r2SCAN run on Hf4Pt4InSn3 (P-43m) finished: atomic volume = 21 Å^3/atom
r2SCAN run on ThPd5Cd2 (I4/mmm) finished: atomic volume = 18 Å^3/atom
r2SCAN run on FeWN2 (P-6m2) finished: formation energy from the elements = -0.4 eV per atom
HSE06 run on Mn3(AsO4)2 (P4_332) finished: formation energy from the elements = -1.7 eV per atom [measured: Mn3(AsO4)2 (phase not stated): formation enthalpy = -2366.3 kJ/mol (single crystal, 298.15 K)]
r2SCAN run on LaCuZn4 (P-6m2) finished: formation energy from the elements = -0.3 eV per atom
r2SCAN run on Cd5Fe6O14 (Cmc2_1) finished: formation energy from the elements = -1.4 eV per atom
optB88-vdW run on BiNb2S4 (R-3m) finished: density ρ = 5.93 g/cm3, decomposition energy (negative if stable) = 16 meV/atom, DOS at EF = 0.56 per eV per atom
r2SCAN run on Li2Cu2Al (R-3m) finished: formation energy from the elements = -0.1 eV per atom
r2SCAN+rVV10 run on (010) Ag3HfF7 surface (Cm) finished: depth of the conduction band minimum below the vacuum level in semilocal DFT = 4.82 eV, VBM depth below vacuum (semi-local functional) = 6.71 eV
r2SCAN+rVV10 run on B3AsP2 (P3m1) finished: density ρ = 3.82 g/cm3, decomposition energy (negative if stable) = 37 meV/atom, atomization energy per atom = 5.18 eV per atom
HSEsol run on BaLa2O4 (P1) finished: atomic volume = 20 Å^3/atom
r2SCAN+U+rVV10 run on (H3O)PbFe5(HSO4)6(SO4)6 (P1) (remark: the magnetic order is undecided) finished: maximum local moment m_max = 4.05 μB
r2SCAN+rVV10 run on CuMg3AlTe5 (P1) finished: bulk modulus B0 = 45 GPa
HSE06 run on Zn2Be3GeSi4N10 (Pmc2_1) finished: calculated min. direct gap = 4.91 eV, density ρ = 4.34 g/cm3
r2SCAN run on Ti4CuAu3 (P4mm) finished: formation energy from the elements = -0.4 eV per atom
r2SCAN run on CsSrMnCrN4 (Pbcm) finished: formation energy from the elements = -0.7 eV per atom
HSE06 run on SrY2Si3O10 (P-1) finished: calculated band gap = 6.8 eV
HSE06 run on RbNaLiTlF6 (C2/c) finished: calculated min. direct gap = 5.61 eV, calculated band gap with SOC = 5.59 eV
r2SCAN+rVV10 run on Na5Sr5Sm6SbS15 (I-4m2) (remark: 4f moments left out) finished: magnetic moment per atom = 0.0 μ_B/atom
r2SCAN+rVV10 run on Ag2CuSbSe4 (I-42m) finished: magnetic moment per atom = 0.0 μ_B/atom
r2SCAN+rVV10 run on RbGaGe4Se10 (Pc) finished: formation energy from the elements = -0.5 eV per atom
r2SCAN+rVV10 run on (001) Zr4Ti2SnTcSe16 surface (C2/m) finished: work function = 5.8 eV
Slack's formula on r2SCAN's elastic constants run on Sr12BiTa7O32 (P1) finished: Slack-model lattice thermal conductivity κL at 300 K = 1.1 W/mK
the study of doping limits (r2SCAN+rVV10, against HSE06's band edges) run on As2Te3 (P2_1/c) finished: n-type Fermi-level pinning position below the conduction band edge = 0.11 eV